We ran DFT-r2SCAN on Al5InP2As3Sb (space group Cm) and found that its formation energy referenced to the Cm phases of In6P2As3Sb and Al6P2As3Sb is 16.25 meV/atom.
We ran rev-vdW-DF2 on Al4In2P2As3Sb (space group Cm) (remark: doubtful: it includes the strain energy of another functional's geometry) and found that its formation energy referenced to the Cm phases of In6P2As3Sb and Al6P2As3Sb is 11.23 meV/atom.